Q: What does TASK give for Al4As3In2N3 in Cm, no. 8?
A: The mean density of states in a window of roughly ±0.4 eV centred on E_F is 0.034 states/eV per atom.

Task: estimate the GGA-PBEsol result for KAuTeSe2 in C2/c.
Answer: formation energy per atom -0.41 eV per atom

Task: estimate the HSE result for S4Sn2Te2Zr in P-3m1, no. 164 (at 4 GPa).
Answer: calculated E_g 0.00 eV

Task: estimate the GGA-PBEsol result for cesium rubidium silver antimonide (CsRbAgSb) in P2_1/m, no. 11 (remark: doubtful).
Answer: CBM effective mass 0.42 m_0

Task: estimate the r²SCAN result for BaSbH in P1.
Answer: calculated E_g 0.57 eV

Task: estimate the PET-OMat-S (machine-learned potential) result for BCZr2 in Cmcm, no. 63 (on the lattice of Zr2BN).
Answer: bulk modulus B 218 GPa

Task: estimate the GGA-PBEsol result for hafnium iron boride (Hf2Fe6B) in Fm-3m, no. 225.
Answer: net magnetic moment μ 0.54 Bohr magnetons per atom

Task: estimate the r2SCAN+rVV10 result for Ni5Al6 intermetallic in Immm, no. 71.
Answer: calculated E_g 0.00 eV